Calculations on a Ga atom (bonded to 4 O at 1.77 to 1.90 Å) in amorphous Ga2O3 (defect-free, quenched sample 8) with DFT-r2SCAN (remark: such values missed their lab check; a learned potential made the glass) yield a C_Q(⁷¹Ga) of 20.3 MHz and an electric field gradient asymmetry parameter of 0.73.
Calculations on N on O's site next to Na on Zn's site in wurtzite ZnO [P63mc] (charge +2, spin 1, about C1 symmetry, nucleus: O with 4 Zn at 1.92 to 1.98 Å, 2.96 Å from the atom with the most spin) with r²SCAN on HSE06 geometries yield a quadrupolar coupling constant χ of oxygen-17 of -0.78 MHz and a Voronoi atomic spin population ρ of 0.020 electrons.
Calculations on the reaction Sc(Me-amd)Cp2(g) + 1/2 Si2Cl6(g) → ScSi(s) + 2 CpH(g) + 2 C2H2(g) + N2(g) + 3 HCl(g) (Me-amd: N,N'-dimethylacetamidinate) with RPBE//rev-vdW-DF2 (remark: this method missed its lab check, putting depositions too far uphill) yield an electronic contribution to the reaction energy of 8.99 eV, a Gibbs reaction energy at 200 °C, all gases at 1 bar each of 3.75 eV, a Gibbs reaction energy at 300 °C, all gases at 1 bar each of 2.80 eV and a Gibbs reaction energy at 400 °C, all gases at 1 bar each of 1.86 eV.
With CCSD(T)//PBE0-D3(BJ), we obtain for the gas-phase reaction Cr(CO)3 → Cr(CO)2 + CO (remark: a ground state's spin is unsure; the program warned about an electronic state) a bond dissociation enthalpy at 298 K of 124.7 kJ/mol.
Calculations on an O atom (bonded to 3 In; 2.35 Å from the defect) at interstitial H (charge +1; as a hydroxyl; nearest metals Ga at 2.4 Å, In at 2.7 Å, Ga at 3.0 Å, Zn at 3.1 Å and Ga at 3.4 Å) in amorphous indium gallium zinc oxide with an atomic ratio of In:Ga:Zn = 1:4:1 with DFT-r2SCAN (remark: not checked against measurements; a learned potential made the glass; without the cell's charged background, about 0.2 eV higher per unit of positive charge; with the core hole its sign may differ) yield an initial-state ΔBE(O 1s) vs. the O mean in the defect-free film of -0.45 eV and an initial-state chemical shift of the O 1s XPS binding energy from the same atom's defect-free value of 0.34 eV.
Calculations on gaseous GaMe2(hmds) (name: (bis(trimethylsilyl)amido)dimethylgallium) with ωB97M-V//ωB97X-D3(BJ) yield a r.m.s. radius of the attached electron's orbital in the geometry-optimised anion of 2.2 angstrom.
Calculations on Ti_Si-C_Si in beta-Si3N4 [P6_3/m] (ground-state configuration in each charge state) with DFT-HSE06 (remark: the supercell may bias an open shell's anisotropy; not checked against measurements) yield a change in formation energy per unit tensile biaxial strain in the (001) plane for charge state -1 with the Fermi level at the valence band maximum of -163 meV/%, a dE_f/dε for uniaxial stress ∥ [100] (ε > 0 in tension, q = -1, E_F = E_VBM, min. over orientations) of -178 meV/% and a maximum strain derivative of the defect formation energy over orientations, uniaxial tension along [100], charge state -1, Fermi level at the VBM of 47 meV/%.
With RPBE, we obtain for S diffusion along the coincidence interface of Rh(111) with bcc Ta(110) (6:5 interface supercell, azimuthal rotation 19.5°, misfit strain of -0.4% and -2.4% taken up by Ta) (remark: the same calculation in r2SCAN missed its lab check; an idealized interface; may depend on the cell's width; metastable, as the host can rebuild around the defect) an excess energy of the S_Rh–V_Rh defect complex over the most favorable S state there of 0.77 eV.
With r²SCAN ΔSCF on r²SCAN+rVV10 geometries, we obtain for a C atom (bonded to H, 2 C and Mo; C-C 1.39 to 1.42 Å, C-Mo 2.40 Å; one of 5 alike) of intact adsorbed Mo(C6H6)2 on clean Ru(0001) surface (adsorption density 0.99 nm⁻²) (remark: its lab check passed, but had no case like this; partly dissociated, with a bond stretched by over 18%; at best metastable, as a reacted form is lower; a charge-transfer final state, so the main line may lie higher) an E_B(C 1s) (E_F = 0, calibrated to one experimental line) of 284.87 eV.
Calculations on the Zr–N hydrolysis step in wet etching of surface-oxidized zirconium nitride by pure water (Zr(OH)3-NHZr(OH)3 cluster) (3 extra explicit H2O, pure water, hydrolysis reaction) with LC-ωPBE-D3(BJ)/SMD//B3LYP-D4 (remark: this method missed its lab check; the change with temperature is unreliable; rough, as its top isn't a saddle; the metal has fewer neighbors than in many solids, so may react far more easily than its film; the metal may hold too few waters; ωB97M-V's barriers on metals are below measured ones; forms with a further bridge, which can be much lower, were left out) yield a log₁₀(k_TST/s⁻¹) per bond (pure H₂O, 80 °C) of 4.4 and a log₁₀(k_TST/s⁻¹) per bond (pure H₂O, 160 °C) of 5.8.
With DFT-r2SCAN, we obtain for an O atom (bonded to 4 In; 3.19 Å from the defect) at an O vacancy (charge 0; the missing O was bonded to 3 In; nearest metals In at 1.7 Å, In at 1.8 Å, In at 2.1 Å, In at 3.5 Å and In at 3.8 Å) in amorphous In-Zn oxide (In:Zn = 5:1) (remark: such values missed their lab check; a learned potential made the glass; it may ionize in a larger cell) a NQCC C_Q for ¹⁷O of 1.86 MHz and an electric field gradient asymmetry parameter of 0.61.
With RPBE, we obtain for Ta at the coincidence interface of Rh(111) with N-terminated TiN(111) (one solute atom per 1.00 nm², matched at 16:13 surface cells, rotated by 13.9°, TiN strained by -0.4% and -0.4%) (remark: not checked against measurements; an idealized interface, with no sites tried inside the TiN) a segregation energy at the most stable site, relative to a substitutional site in bulk Rh (negative = favorable segregation) of -0.93 eV.
With DFT-HSE06, we obtain for an N vacancy near the interface of SiO2 on Si3N4 (model 2) (6.3 Å into the amorphous Si3N4 from interface 2, at a site bonded to 3 Si) (remark: one site in one model; a metastable level; the glass itself may hold the carrier; the defect moves or rebonds away from this site; not converged with the cell's size; this method missed its lab check; includes rebonding) a charge transition level above the a-Si3N4 VBM for -2 → -1, at the fixed geometry of the initial charge state of 1.62 eV, a reorganization energy in the final charge state, q = -2 → -1 of 2.61 eV and a 1D configuration coordinate offset ΔQ, charge states -1/-2 of 8.6 amu^½ Å.
Calculations on the point defect Li_Al in corundum (Al2O3) (net magnetization 2 μB (q = +2), 1 μB (q = +1)) with DD-r²SCAN yield a mass-weighted lattice relaxation ΔQ between the +2 and +1 charge states of 1.64 amu^½ Å and a maximum atomic displacement between charge states +2 and +1 of 0.17 angstrom.
Calculations on a freestanding AlN thin film with (10-10) orientation and 6 cation layers derived from the wurtzite structure (P63mc) (3×2 lateral cell (92 Å²), no adsorbates, 1 substitutional Sc at Al sites, dopants in the film centre) with r²SCAN+rVV10 (remark: not checked against measurements) yield a solution energy (taking up rock-salt ScN and giving off wurtzite AlN) of 1.288 eV per Sc and a magnitude of the dopant-induced change in the vacuum potential step across the slab of 0.04 eV.
With HSE06 on r²SCAN geometries, we obtain for an In atom (bonded to 6 O at 2.04 to 2.35 Å) (the lower in coupling of 2 such) in amorphous indium gallium zinc oxide with an atomic ratio of In:Ga:Zn = 3:2:1 (non-defective cell, melt-quench realization 5) (remark: such values missed their lab check, which had only other elements; a learned potential made the glass; the sign means little, as η is near 1) a C_Q(¹¹⁵In) of -220 MHz.
With DFT-r2SCAN, we obtain for Hf on In's site in InAlP2 [P-4m2] a closest hafnium–phosphorus distance, charge state +1 of 2.52 angstrom, an off-centre displacement of the Hf atom at charge +1 of 0.02 angstrom, a closest hafnium–phosphorus distance, charge state 0 of 2.50 angstrom and an off-centre displacement of the Hf atom at charge 0 of 0.03 angstrom.
Calculations on the point defect Na_In in ZnInGaO4 [R3m] (ordered structure, neutral defects, concentration 1 × 10²⁰ cm⁻³, directionally averaged) with HSE06 (partly with r²SCAN force constants) + T-matrix and Boltzmann transport (remark: the same calculation in r2SCAN missed its lab check; the real, disordered material conducts heat much less well) yield a κ_ph at T = 200 K of 25.2 W m-1 K-1, a κ_ph at T = 400 K of 12.8 W m-1 K-1 and a κ_ph at T = 600 K of 8.72 W m-1 K-1.
With ωB97M-V//r²SCAN+rVV10, we obtain for aniline adsorbed on α-quartz SiO2(10-10) with 7.6 vicinal silanols per nm² (coverage 0.76 per nm², intact) (remark: the same calculation in r2SCAN+rVV10 missed its lab check) an energy of adsorption, negative when adsorption is favorable of -0.76 eV.
Calculations on a 3-atom Co cluster on hydroxylated monoclinic HfO2(-111), with 2.3 terminal OH and 2.3 bridging OH per nm² (lowest form found, unreacted with the surface) with r²SCAN+rVV10 (remark: this method missed its lab check; rests on an intact structure that is metastable against reacting with the surface; the reference is hcp Co, though this method puts fcc lower) yield a ΔE per atom relative to bulk metal of 2.01 eV.
Calculations on gaseous SnF4(py) (name: tetrafluoro(pyridine)tin) with binary-encounter-Bethe (BEB) theory on G0W0 levels//ωB97X-D3(BJ) (remark: not checked against measurements) yield a k_iz (Maxwellian, T_e = 2 eV) of 1.6e-16 m³/s, a k_iz (Maxwellian, T_e = 3 eV) of 1.8e-15 m³/s, a k_iz (Maxwellian, T_e = 5 eV) of 1.6e-14 m³/s and a k_iz (Maxwellian, T_e = 10 eV) of 1e-13 m³/s.
With PBE0-D3(BJ) on r²SCAN+rVV10 geometries, we obtain for the reaction Si-H + HCl → Si-Cl + H2 of one molecule with one Si-H bond in amorphous hydrogenated silicon carbonitride (a-SiCN:H) containing 21 at.% hydrogen (Si46N32C26H28 model) (reaction at Si having 1 Si–H, 1 Si–N and 2 Si–C bonds, cleaving a representative 1.49 Å bond to H that is coordinated to 1 Si) (remark: barely checked against measurements; the glass is a bond-switching model; other bonds change too; this glass's gap and easiest reactions may be those of defects; probably about 0.2 eV too low, to judge by coupled cluster on molecules) a barrier height ΔE‡ relative to the infinitely separated molecule and glass of 1.24 eV and an activation energy E_a from the lowest-energy pre-reaction state at the bond of 0.59 eV.
With r²SCAN ΔSCF, we obtain for a Zn atom (neighbours O at 1.88, 1.90, 1.94 and 2.31 Å; nearest metal In at 3.09 Å) in amorphous indium gallium zinc oxide with an atomic ratio of In:Ga:Zn = 2:3:1 (non-defective cell, melt-quench realization 5) (remark: not checked against measurements; a learned potential made the glass) a zinc 2p core-level binding energy minus its mean value in the film without defects of 0.34 eV.
Calculations on the recoil ejection of Cl from the surface of clean Mo(100) + 10.1 Cl/nm² (0.79 nm² slab at 0 K, outermost Cl launched along the outward normal, 2 bonds to substrate Mo) with RPBE on r²SCAN geometries (remark: the same calculation in r2SCAN missed its lab check on differences between elements' cohesive energies) yield an unrelaxed binding energy of Cl (cost of removal as a neutral atom, all atoms fixed) of 3.21 eV.
Calculations on Li migration by the interstitial mechanism in Ta2C [P-3m1] with PBEsol on r²SCAN geometries (remark: not checked against measurements) yield a barrier to migration parallel to the (001) plane of 2.62 eV, an upper bound on the barrier to 3D long-range migration, E_m of 3.55 eV and a transition-state solution energy of Li, highest saddle, vs. elemental bulk Li of 6.11 eV.
Calculations on a substrate-free ZrO2 film 12 cation layers thick, cut parallel to the (210) plane of the antipolar Pbca crystal (clean slab, indexed to a 10.1 × 5.3 × 5.1 Å bulk cell) with r²SCAN+rVV10 (remark: not checked against measurements) yield a distance between cation planes 1 and 2, counting inward from the surface (average of top and bottom faces) of 1.296 angstrom, a distance between cation planes 2 and 3, counting inward from the surface (average of top and bottom faces) of 2.236 angstrom, a distance between cation planes 3 and 4, counting inward from the surface (average of top and bottom faces) of 1.498 angstrom, a distance between cation planes 4 and 5, counting inward from the surface (average of top and bottom faces) of 2.100 angstrom, a distance between cation planes 5 and 6, counting inward from the surface (average of top and bottom faces) of 1.555 angstrom and a distance between cation planes 6 and 7, counting inward from the surface (average of top and bottom faces) of 2.079 angstrom.
Calculations on the H3PO4-induced splitting of the Si–N bond in a water-solvated silicon nitride cluster (Si(NH2)2(OH)-NHSiH3) (microsolvated by 6 extra waters, 1 mol/L etchant, associative route, not the most favorable path found) with ωB97M-V/SMD//B3LYP-D4 (remark: this method missed its lab check; rough, as a constrained structure stands in for a saddle; ωB97M-V's Si-N barriers are far below those from measured etch rates) yield an activation free energy at 25 °C (largest rise from the reactants or any earlier minimum) of 65.3 kJ/mol.
Calculations on InP(110) + 4.1 I/nm² (adsorbed on the bare surface) (surface unit cell of 1.47 nm²) with r²SCAN+rVV10 (remark: a rebuilt layer, which a real surface needn't reach) yield a broken back-bond count per simulation cell of 3.
Calculations on the reaction Ni(tmeda)Cl* + AlH(CH3)2Cl* → Ni(tmeda)(CH3)Cl* + AlH(CH3)Cl* on Al-terminated Ni2Al3(10-11) (tmeda: tetramethylethylenediamine) with harmonic transition-state theory on r²SCAN+rVV10//rev-vdW-DF2 (remark: the same calculation in rev-vdW-DF2 missed its lab check on barriers; the barrier may be far too high, as the path may not begin at the reactant's lowest pose) yield a log10(k_f/s⁻¹) at 200 °C, per site at unit coverages of -8.3, a log10(k_f/s⁻¹) at 300 °C, per site at unit coverages of -4.6 and a log10(k_f/s⁻¹) at 400 °C, per site at unit coverages of -2.0.
With LAK on r²SCAN geometries, we obtain for an O atom (bonded to 2 In and 2 Ga; 2.70 Å from the defect) at an O vacancy holding two H (charge 0; as two H on metals; the missing O was bonded to 4 In; nearest metals In at 2.1 Å, In at 2.2 Å, In at 2.3 Å, In at 2.4 Å and Ga at 3.2 Å) in amorphous In-Ga-Zn oxide (In:Ga:Zn = 4:1:1) (remark: such values missed their lab check; a learned potential made the glass) a NQCC C_Q for ¹⁷O of 3.80 MHz.
Calculations on an excess P atom in non-crystalline Ta75Si25 (seeded in the largest open-volume sites and relaxed, site-averaged) with DFT-r2SCAN (remark: this method missed its lab check; a learned potential made the glass; a lower path may be missing; other atoms move most in some hops; single hops understate the barrier to diffusion) yield a smallest single-jump activation barrier of 1.45 eV and an E_sol at the saddle point of the easiest hop, referenced to bulk P of 0.28 eV.
Calculations on a 5-atom Mg cluster on bare TiC(100) (lowest form found, unreacted with the surface) with RPBE (remark: the same calculation in r2SCAN+rVV10 missed its lab check; a larger cell may hold a lower, longer shape) yield an E_b = [n E_adatom/slab − E_cluster/slab − (n − 1) E_slab]/n of 0.58 eV, an energy required to detach a single atom from the cluster onto the bare surface as an isolated adatom of 0.57 eV, a ΔE per atom relative to bulk metal of 0.29 eV, a per-atom atomization energy of the supported cluster, to free atoms and the bare surface of 1.04 eV and an E_3 + E_2 − E_N (adsorbed clusters, N the total number of atoms) of 0.83 eV.